DFT results

Q: What does PBE0-D3(BJ) give for the gas-phase reaction Pd(PMe3)3 → Pd(PMe3)2 + PMe3?
A: The Pd-P internuclear distance to the outgoing ligand in the undissociated reactant is 2.289 angstrom, the Wiberg-Mayer bond order to the leaving group (total) is 0.47, the relaxed stretching force constant of the bond being broken is 131 N/m, the QTAIM charge of the leaving ligand in the reactant is 0.10 e and the electronic dissociation energy to unrelaxed fragments is 142 kJ mol⁻¹.

Q: What does PBE0-D3(BJ) give for the gas-phase reaction Pd(PMe3)4 → Pd(PMe3)3 + PMe3?
A: The Pd-P internuclear distance to the outgoing ligand in the undissociated reactant is 2.307 angstrom, the Wiberg-Mayer bond order to the leaving group (total) is 0.41, the relaxed stretching force constant of the bond being broken is 122 N/m, the QTAIM charge of the leaving ligand in the reactant is 0.09 e and the electronic dissociation energy to unrelaxed fragments is 139 kJ mol⁻¹.